freestanding (101)-oriented tetragonal Hf0.5Zr0.5O2 (P42/nmc) thin film with a thickness of 6 cation layers, indexed on a 3.6 × 3.6 × 5.2 Å cell, Hf and Zr in alternate planes, with 2 H2O taken up on each face, doped with 2 N for O and 1 O vacancy per 45 Å² cell, dopants in the outermost cation layer at the face with the higher vacuum level before doping
functional: r²SCAN+rVV10
remark: not checked against measurements; sensitive to the arrangement of H
dopant-induced change in the vacuum energy difference across the slab (surface with higher E_vac before doping minus the opposite surface): -0.65 eV

non-crystalline In–Ga–Zn oxide with [In]:[Ga]:[Zn] = 1:4:1, O atom (bonded to 1 In and 2 Ga; 3.93 Å from the defect) at an O vacancy (charge 0; the missing O was bonded to 1 In and 2 Ga; nearest metals Ga at 1.8 Å, In at 1.8 Å, Ga at 2.6 Å, Ga at 3.3 Å and Ga at 3.3 Å)
functional: HSE06 on r²SCAN geometries
remark: such values missed their lab check; a learned potential made the glass
oxygen-17 quadrupolar coupling C_Q: 6.32 MHz

bare α-Al2O3(0001), top Al atom (originally bonded to 3 O) carrying 3 Cl and 1 NMe3 (the surface has 3 H on its O atoms), 1.37 nm² cell
functional: r²SCAN+rVV10
remark: a state may be metastable
Bader partial charge on the aluminum atom: 2.50 e
total Bader charge on the ligands: -2.50 e
outward shift of the Al atom: 1.90 Å
shortest Al-surface bond distance, d_min: 1.79 Å
residual coordination number of the Al atom to the surface: 1

amorphous LaAlO3, reaction Al-O + H2 → Al-H + H-O of one molecule with one Al-O bond, at one 1.76 Å bond picked as typical, with the attacked Al bonded to 4 O, and the leaving O to 2 Al and 1 La at angles of 113° and 125° to the bond
functional: r²SCAN+rVV10
remark: a learned potential made the glass
computed zone-center band gap of the bare supercell before adding the molecule: 4.15 eV
computed Γ-point band gap of the supercell in the pre-reaction complex: 4.18 eV